DFT results

α-lithium aluminate
functional: DFT-r2SCAN
vibrational free energy at 50 K: 85 meV atom⁻¹
vibrational free energy at 100 K: 85 meV atom⁻¹
vibrational free energy at 200 K: 82 meV atom⁻¹
vibrational free energy at 298 K: 73 meV atom⁻¹
vibrational free energy at 600 K: 14 meV atom⁻¹
vibrational free energy at 1000 K: -118 meV atom⁻¹

Ag2ZnGeTe4 (I-4)
functional: r2SCAN+rVV10
constant-volume specific heat capacity at 298 K: 0.224 J g⁻¹ K⁻¹

tetrarooseveltite (bismuth arsenate)
functional: DFT-r2SCAN
constant-volume specific heat capacity at 298 K: 0.326 J g⁻¹ K⁻¹

Ag3CuIn4Te8 (P-4, tetragonal)
functional: r2SCAN+rVV10
mean vibrational wavenumber of the Ag sublattice: 81 1/cm
mean vibrational wavenumber of the Cu sublattice: 116 1/cm
mean vibrational wavenumber of the In sublattice: 114 1/cm
mean vibrational wavenumber of the Te sublattice: 110 1/cm

γ-aluminum hydride, evaluated at temperature T = 300 K
functional: DFT-r2SCAN
median v_g (heat carriers, highest-κ direction): 4.7 km/s
median phonon lifetime (heat-carrying modes, κ_max direction): 13 ps

BiAl2Te4 (P4/nnc, tetragonal)
functional: r2SCAN+rVV10
1D u_rms(Bi) at 0 K: 0.039 angstrom
1D u_rms(Al) at 0 K: 0.055 angstrom
1D u_rms(Te) at 0 K: 0.042 angstrom

Tm2Mn2O7 (Fd-3m, cubic)
functional: r2SCAN+U
1D u_rms(Tm) at 298 K: 0.072 angstrom
1D u_rms(Mn) at 298 K: 0.050 angstrom
1D u_rms(O) at 298 K: 0.067 angstrom

lithium zinc germanate (Pmn21, orthorhombic), evaluated at temperature T = 600 K
functional: DFT-r2SCAN
a-axis κ_ph within one 100 nm crystallite: 7.8 W m-1 K-1
lattice contribution to the thermal conductivity along b within one grain of size 100 nm: 3.2 W m-1 K-1
intragranular κ_lat along the c axis (grain size 100 nm): 5.0 W m-1 K-1

γ-manganese dioxide (C2/m, monoclinic), evaluated at temperature T = 600 K
functional: r2SCAN+U
κ_L along a: 17 W m-1 K-1
κ_L,b: 40 W m-1 K-1
lattice thermal conductivity along [001]: 15 W m-1 K-1

HfAu (P4/nmm, tetragonal)
functional: DFT-r2SCAN
highest phonon energy ħω_max: 20 meV

Mg3SbN (Pm-3m), at 300 K
functional: DFT-r2SCAN
phonon frequency below which 50% of the heat is carried for a grain size of 100 nm: 118 1/cm
phonon frequency below which 90% of the heat is carried for a grain size of 100 nm: 295 1/cm

CaSnSiO5 (C2/c), holes
functional: r2SCAN+SOC
Seebeck coefficient (1e+18 cm⁻³ doping, 600 K): 768 μV/K
Seebeck coefficient (1e+19 cm⁻³ doping, 600 K): 569 μV/K
Seebeck coefficient (1e+20 cm⁻³ doping, 600 K): 371 μV/K
Seebeck coefficient (1e+21 cm⁻³ doping, 600 K): 171 μV/K

PdCuAsO (P4/nmm, tetragonal), evaluated at temperature T = 300 K
functional: DFT-r2SCAN
remark: metallic, and in good metals electrons carry most of the heat; the lattice part leaves out scattering by electrons, so may be too high
lattice thermal conductivity κ_L: 4.6 W m-1 K-1
κ_lat without phonon-isotope scattering: 4.6 W m-1 K-1
lattice thermal conductivity at a grain size of 100 nm: 3.6 W m-1 K-1
lattice thermal diffusivity α_L: 2.0 mm²/s
constant-volume heat capacity: 2.26 MJ/(m³ K)
heat-capacity-weighted phonon–phonon linewidth in per cent of frequency: 3.7

CuAl3As2Se2 (P-4m2, tetragonal)
functional: DFT-r2SCAN
remark: without LO-TO splitting
highest optical phonon frequency at Γ: 404 1/cm

Y2Si2O7 (Pnma), electrons
functional: HSE06+SOC
peak τ-scaled power factor σS²/τ at 300 K: 2.8 ×10¹⁰ W/(m K² s)
peak τ-scaled power factor σS²/τ at 600 K: 8.0 ×10¹⁰ W/(m K² s)
peak τ-scaled power factor σS²/τ at 900 K: 13 ×10¹⁰ W/(m K² s)

CaSn2N2 (R-3m)
functional: r2SCAN+rVV10
remark: without LO-TO splitting
highest optical phonon frequency at Γ: 561 1/cm